Calculations on barium and tungsten co-doped ZrO2, monoclinic P21/c polymorph, 6.25% and 6.25% of cation sites respectively (stress-free, one quasi-random Zr28Ba2W2O64 cell) with LDA (remark: not checked against measurements) yield a mean optical permittivity of 5.42.

With DD-RSH-CAM, we obtain for interstitial Cl in α-AlF3 [R-3c] a distance from the Cl atom to its nearest neighbour, F (charge +1) of 1.82 Å and a distance from the Cl atom to its nearest neighbour, F (charge 0) of 2.35 Å.

Calculations on Ga migration by the interstitial mechanism in alpha-quartz SiO2 [P3221] (path: the lowest for long-range travel along one line, charge +3) with r2SCAN (remark: a rival form or path lies close; not checked against measurements) yield a lowest principal value of the saddle's elastic dipole less the ground state's orientation average (positive if it expands the crystal) of -4.2 eV, a middle principal value of the saddle's elastic dipole less the ground state's orientation average (positive if it expands the crystal) of -2.3 eV and a highest principal value of the saddle's elastic dipole less the ground state's orientation average (positive if it expands the crystal) of 3.2 eV.

With r2SCAN+rVV10, we obtain for the reaction SiH4(g) + Cl* → H* + SiH3Cl(g) (exchange with a surface group; the two bonds swap partners) at a surface Si atom on Cl-covered Si0.75Ge0.25(001)-(2×1) under −1.0% epitaxial strain, commensurate with Si (2.36 nm² cell) (remark: not checked against measurements; one random arrangement of the alloy) an adsorption energy before reaction (negative if bound) of -0.13 eV, a reaction energy (from the separated reactants to the separated products) of -0.02 eV and a reaction energy (from the separated reactants to the adsorbed products, before desorption) of 0.04 eV.